Simulation summary

Compound  Symmetry  Case  Theory  V/N [Å³ per atom]
NaLi3H4  Pmmm  +0.75% biaxial strain in the (100) plane  SevenNet-0+D3(BJ) (machine-learned potential)  9